Re diffusion along the Ir(111)/Ti-terminated TiN(111) coincidence interface (coincidence-site match of 16:13 surface cells, θ = 13.9°, TiN strain 0.8%, 0.8%) was studied in DFT-r2SCAN (remark: this method missed its lab check; an idealized interface), where its energy difference between substitutional Re and the most stable state of Re there equals 0.00 eV.